DFT results

We ran r²SCAN+rVV10 on a single Ga adatom on monolayer WSe2 and found that its dTS(ad–Se), shortest, lowest-barrier hop is 2.78 Å, its zTS − z_top(clean) for the lowest-barrier hop is 2.26 Å, its Bader charge at the saddle point for the most favorable hop is 0.44 e and its abs(μ_spin) on the adatom (Hirshfeld, easiest-hop saddle) is 0.31 μB.
When a Zn atom (bonded to 4 O at 1.88 to 2.09 Å) in In-Zn-O in the amorphous phase (In:Zn at. ratio 1:5) (defect-free, quenched sample 5) is calculated with r²SCAN (remark: such values missed their lab check; a learned potential made the glass), the ⁶⁷Zn quadrupole coupling C_Q (eQV_zz/h) is -24.7 MHz and the EFG tensor asymmetry is 0.49.
When a Ca dopant on an Al site in ordered Ga0.5Al0.5Sb in P-4m2, #115 (an ordered alloy) is calculated with r²SCAN+rVV10, the minimum Ca–Ga interatomic distance in charge state 0 is 2.95 Å, the magnitude of the Ca displacement from its lattice site for defect charge 0 is 2.28 Å, the minimum Ca–Sb interatomic distance in charge state -1 is 2.96 Å and the magnitude of the Ca displacement from its lattice site for defect charge -1 is 2.30 Å.
We ran r²SCAN+rVV10 on an unsupported 6-cation-layer (010) slab cleaved from ferroelectric o-ZrO2 (Pca21) (polar axis c, 2×1 cell, bare, doped with 1 Al for Zr and 1 interstitial H per 54 Å² cell, dopants in the middle layers) (remark: not checked against measurements) and found that its dopant solution energy (sources: corundum and H2O, sink: monoclinic ZrO2) is 0.274 eV per Al and its absolute difference in vacuum-level step between the doped and undoped films is 0.10 eV.